DFT results

When a BaPd(010)/GaP(110) stack is calculated with r2SCAN+rVV10 (remark: this method failed a lab check: work of separation), the interfacial work of separation is 0.982 J/m².
We ran r2SCAN+rVV10 on a XeIF₇(001)/CaO(100) stack and found that its interfacial work of separation is 0.156 J/m², its shortest interatomic distance across the interface is 2.66 Å and its interfacial dipole shift is 1.97 eV.